C12H21NO4 (P1) / r2SCAN+rVV10 / splitting of the top two valence bands 0.06 eV